G₀W₀@r²SCAN run on Si2Ta in Fddd, #70 finished: G0W0 quasiparticle lifetime of electrons 2 eV above the Fermi level = 14.4 fs, inelastic mean free path of electrons at 2 eV from one-shot GW = 8.4 nm, inelastic mean free path of electrons at 5 eV from one-shot GW = 1.7 nm, inelastic lifetime τ of 2 eV holes in the G0W0 approximation = 16.2 fs, hole IMFP at 2 eV (G0W0) = 7.8 nm
G₀W₀@r²SCAN run on Al4Ir in C2/m, #12, start: r²SCAN finished: G0W0 quasiparticle lifetime of electrons 2 eV above the Fermi level = 15.0 fs, inelastic mean free path of electrons at 2 eV from one-shot GW = 7.8 nm, inelastic lifetime τ of 2 eV holes in the G0W0 approximation = 7.2 fs, hole IMFP at 2 eV (G0W0) = 2.8 nm, inelastic mean free path of electrons at 5 eV from one-shot GW = 2.0 nm
G₀W₀@r²SCAN run on AlCu3Ga3 in P-3m1, #164, start: r²SCAN finished: G0W0 quasiparticle lifetime of electrons 2 eV above the Fermi level = 15.9 fs, inelastic mean free path of electrons at 2 eV from one-shot GW = 13.3 nm, inelastic lifetime τ of 2 eV holes in the G0W0 approximation = 13.5 fs, hole IMFP at 2 eV (G0W0) = 7.5 nm, inelastic mean free path of electrons at 5 eV from one-shot GW = 3.2 nm
G₀W₀@r²SCAN run on nickeline (AsNi) in P63/mmc, #194 finished: G0W0 quasiparticle lifetime of electrons 2 eV above the Fermi level = 6.0 fs, inelastic mean free path of electrons at 2 eV from one-shot GW = 5.2 nm, inelastic mean free path of electrons at 5 eV from one-shot GW = 3.0 nm, inelastic lifetime τ of 2 eV holes in the G0W0 approximation = 5.4 fs, hole IMFP at 2 eV (G0W0) = 0.8 nm